Calculated properties

Compound; Symmetry; Case; Method; Remark; Result
δ′-Ti2N; I41/amd; B substituting for N, 1 in 10; r2SCAN; -; DOS near EF (about ±0.4 eV) 0.478 states/eV per atom
HfTaRu2O8; C2/m; -; r2SCAN; -; formation enthalpy -2.33 eV per atom
diamond-cubic Ge; Fd-3m; (001) surface, 10.1 Å film, hydrogen-capped; LDA; -; VBM depth below vacuum 4.92 eV
AlB2-type YB2; -; Hf replacing Y, 1-in-8 replacement; LDA; doubtful: it includes the strain energy of another functional's geometry; substitution energy -1.09 eV